Computed values

optB88-vdW//rev-vdW-DF2 gives the (011) surface plane of orthorhombic Rh2 Si1 in Pnma (outer planes as cut: Rh2/Rh2/Si2/Si2 at depths of 0.0/0.9/1.1/2.1 Å, axes: 5.5 × 3.9 × 7.4 Å) (remark: not checked against measurements) a work function φ of 4.76 eV.

ωB97M-V/C-PCM//B3LYP-D4 gives the aqueous cleavage of the Si-O bond of Si(CH3)3-OSiH3 (a cluster model of a low-k organosilicate) by water (helped by H3PO4) (3 further explicit waters, etchant at 1 mol/L, direct path with no adduct) (remark: this method missed its lab check) an overall free-energy barrier ΔG‡ (25 °C, largest climb from the reactants or any earlier minimum) of 110.5 kJ mol⁻¹ and a log10(k_Eyring/s⁻¹) per bond at 25 °C with 1 mol/L etchant of -6.6.

transition-state theory on rev-vdW-DF2//r2SCAN+rVV10 gives the reaction RuCp2 → C10H9Ru* + H* (by C-H scission; RuCp2 = bis(cyclopentadienyl)ruthenium) at a full inhibitor layer of 3-hexyne (bound by hexyne → C6H9* + ½ H2; 2.7 per nm²) on bare Cu(111) (1.48 nm² cell, gas at 10 Pa) (remark: not checked against measurements; an unconfirmed saddle; assumes that the H is carried off; the inhibitors move aside, over an unknown barrier; with estimated vibrations) a log10 of the site-normalized net reaction rate in s⁻¹ at 150 °C, with competing channels neglected of -17.8, a log10 of the site-normalized net reaction rate in s⁻¹ at 250 °C, with competing channels neglected of -14.3 and a log10 of the site-normalized net reaction rate in s⁻¹ at 350 °C, with competing channels neglected of -12.0.

r²SCAN gives Pca2_1 Hf0.5Zr0.5O2:(Al,Si) with 6.25% Al and 3.12% Si on the cation sublattice and 1.56% charge-compensating V_O on the O sublattice (stress-free, one quasi-random Zr15Hf14Al2SiO63 cell) (remark: the polar phase is strongly distorted) a ⟨ε^S⟩, static relative permittivity of 28.5, a static dielectric constant for E ∥ a (long axis), clamped cell of 19.9, a low-frequency dielectric constant along [010], clamped cell of 28.8 and a polar-axis (c) static dielectric constant, strain-clamped of 36.8.

PBEsol on rescaled r2SCAN geometries predicts that cleavage on the (11-22) plane of TaN in P-6m2 (WC-type structure, cut between atomic planes 1.03 Å apart, with Ta and N outermost on both sides) (remark: not checked against measurements) has a work of cleavage into two relaxed (1×1) surfaces of 6.93 J m⁻², a sum of the unrelaxed surface energies of the two cleavage faces (γ_1 + γ_2) of 7.60 J m⁻² and a maximum traction under rigid separation (estimated at the r2SCAN peak-traction opening) of 60.7 GPa.

HSE06 gives interstitial N2 in amorphous In-Ga-O (In:Ga = 1:5) (at a site beside a void where it rests at charge 0 as an N2 molecule, with N bonded to no metal, and N bonded to no metal, Fermi level at the conduction band minimum, against N2 gas) (remark: a learned potential made the glass; not checked against measurements; without dispersion; one site in one model) a formation energy of the defect in the 0 charge state of 1.54 eV.

CCSD(T)//ωB97X-D3(BJ) predicts that the gas-phase dissociation Te(iPr)Cl → TeCl + iPr (remark: not checked against measurements) has a ΔE_diss(0 K) of 2.14 eV.

a collision-limit estimate on ωB97M(2)//PBE0-D3(BJ) with Lindemann falloff gives the gas-phase reaction CHF3 → CF3 + H (remark: not checked against measurements) a log10(k_max / s⁻¹) at 300 °C in 100 Pa N2, with k_max an upper bound on the rate constant of -25.8.

detailed balance with unit sticking on optB88-vdW//rev-vdW-DF2 predicts that cyclo-CH2CH2CH2CH2CH2CH2 adsorbed on Ru(10-15) (remark: the same calculation in rev-vdW-DF2 missed its lab check on binding energies) has a log10(k_des/s⁻¹) at 200 °C of 6.2, a log10(k_des/s⁻¹) at 300 °C of 7.8 and a log10(k_des/s⁻¹) at 400 °C of 8.9.

rev-vdW-DF2//r2SCAN+rVV10 gives the reaction Ru(chd)(CO)3 → C9H7O3Ru* + H* (by C-H scission, on the surface's metal atoms; Ru(chd)(CO)3 = tricarbonyl(1,3-cyclohexadiene)ruthenium) at a full inhibitor layer of pyridine (bound by pyridine → C5H4N* + ½ H2; 4.5 per nm²) on bare TiN(100) slab (1.78 nm² cell) (remark: not checked against measurements; from a constrained structure, not a true saddle; its electronic state is in doubt) an energy barrier with respect to the adsorbed state of 3.68 eV.

r2SCAN + harmonic transition-state theory predicts that chlorine interstitial migration in cubic Al2 Au1 in Fm-3m (under 1 bar each of HCl and H2, as if the solution stayed dilute and no compound formed) (remark: not checked against measurements; the barrier differs much at the rougher settings that chose the path; reaching this path from the most stable site may cost more) has a log₁₀[Φ/(atoms m⁻¹ s⁻¹)] at 100 °C of -30.4, a log₁₀[Φ/(atoms m⁻¹ s⁻¹)] at 400 °C of -9.0 and a log₁₀[Φ/(atoms m⁻¹ s⁻¹)] at 800 °C of 0.9.

HISS gives the fluorine-on-oxygen substitutional defect in amorphous indium-gallium-zinc oxide (In:Ga:Zn molar ratio of 5:1:3) (at an O site originally bonded to Zn at 1.99 Å, In at 2.05 Å, In at 2.09 Å, Fermi level at the conduction band minimum, against ½F2 and ½O2) (remark: a learned potential made the glass; not checked against measurements; one site in one model) a formation energy of the defect in the +1 charge state of -1.27 eV.